formula; system; method; remark; ν̃_harm [cm-1]
H-covered Si(001)-2×1; band of the symmetric B-H stretch of BH2 bonded to Ge and Si (one mode per cell) at the reacting site after the step BH3(g) + H* → BH2* + H2(g) (at a surface Ge atom next to Si), 2.4 nm² cell; GGA-PBEsol; the product may have lower forms; 2462